First-principles data

When a (11-20) slab of rhombohedral GaRhSr2 (R3m) (10.7 Å film) is calculated with r2SCAN+D3(BJ), the work function is 2.85 eV. When a (11-20) slab of rhombohedral Sn6AuPd3 (R-3m) (6.6 Å film) is calculated with r2SCAN+SOC, the work function is 4.42 eV. We ran rev-vdW-DF2 on a (010) slab of monoclinic Mo4V (C2/m) (8.7 Å film) and found that its work function is 4.93 eV. We ran PBEsol on a (101) slab of tetragonal FeMn4Ti5 (P4/mmm) (8.6 Å film) and found that its work function is 3.65 eV.